Computed values

## gaseous MgCl(NHMe), name: chloro(methylamido)magnesium
ωB97M-V without VV10//ωB97X-D3(BJ) results
remark: not checked against measurements
static isotropic electronic polarizability α_iso: 8.82 Å3

## gaseous SeCl(NCO), name: chloro(isocyanato)selenium
ωB97M-V without VV10//ωB97X-D3(BJ) results
remark: not checked against measurements
static isotropic electronic polarizability α_iso: 9.31 Å3

## gaseous WSCl3, name: trichlorosulfidotungsten
ωB97M-V without VV10//ωB97X-D3(BJ) results
remark: not checked against measurements
static isotropic electronic polarizability α_iso: 15.9 Å3

## gaseous SiCl3(OH), name: trichloro(hydroxy)silane
ωB97M-V without VV10//ωB97X-D3(BJ) results
remark: not checked against measurements
static isotropic electronic polarizability α_iso: 10.1 Å3

## gaseous NbBr, name: niobium monobromide
ωB97M-V without VV10//ωB97X-D3(BJ) results
remark: not checked against measurements
static isotropic electronic polarizability α_iso: 14.5 Å3

## gaseous PCl2(OiPr), name: dichloro(isopropoxy)phosphine
ωB97M-V without VV10//ωB97X-D3(BJ) results
remark: not checked against measurements
static isotropic electronic polarizability α_iso: 14.2 Å3

## gaseous MgCpBr, name: bromo(cyclopentadienyl)magnesium
ωB97M-V without VV10//ωB97X-D3(BJ) results
remark: not checked against measurements
static isotropic electronic polarizability α_iso: 14.0 Å3

## gaseous YCl3(C2H4), name: trichloro(ethylene)yttrium
ωB97M-V without VV10//ωB97X-D3(BJ) results
remark: not checked against measurements
static isotropic electronic polarizability α_iso: 15.4 Å3

## gaseous CHF2CF2, name: 1,1,2,2-tetrafluoroethyl radical
ωB97M-V without VV10//ωB97X-D3(BJ) results
remark: not checked against measurements
static isotropic electronic polarizability α_iso: 4.53 Å3

## gaseous ZrO(OH)2, name: dihydroxooxozirconium
ωB97M-V without VV10//ωB97X-D3(BJ) results
remark: not checked against measurements
static isotropic electronic polarizability α_iso: 7.10 Å3

## gaseous IrMeCl, name: chloro(methyl)iridium
ωB97M-V without VV10//ωB97X-D3(BJ) results
remark: not checked against measurements; a ground state's spin is unsure
static isotropic electronic polarizability α_iso: 10.5 Å3

## gaseous SiMe(SiH3), name: methyl(silyl)silicon
ωB97M-V without VV10//ωB97X-D3(BJ) results
remark: not checked against measurements
static isotropic electronic polarizability α_iso: 12.0 Å3